formula, case, functional, remark, nuclear quadrupole interaction constant C_Q(¹¹⁵In) [MHz]
low-density non-crystalline InGaZnO4 (mass density 5.53 g/cm³), "In atom (bonded to 6 O at 2.15 to 2.45 Å), sample 6, generated by quenching, no defect introduced", LAK on r²SCAN geometries, "such values missed their lab check, which had only other elements; a learned potential made the glass", 212